First-principles data

Task: estimate the r2SCAN result for SrGa3Al9O19 in P63/mmc.
Answer: density 4.63 g/cm³

Task: estimate the r2SCAN result for RhTi$_{2}$Si$_{2}$ in P4/mbm, tetragonal.
Answer: volume 14.5 Å³/atom

Q: What does r2SCAN give for SnCoSc in P$\bar{6}$2m, hexagonal?
A: The electrons per atom (filled shells, Sc 3d) is 2.0, the band centre from the Fermi level (filled shells, Sc 3d) is -1.83 eV, the electrons per atom (filled shells, Co 3d) is 7.9, the band centre from the Fermi level (filled shells, Co 3d) is -1.66 eV, the electrons per atom (filled shells, Sn 5s) is 1.4 and the band centre from the Fermi level (filled shells, Sn 5s) is -7.96 eV.

Task: estimate the r2SCAN result for Ca6Cu3Ge5 in Cm.
Answer: mean Bader charge (Ca) 1.35 e, mean Bader charge (Cu) -0.54 e and mean Bader charge (Ge) -1.30 e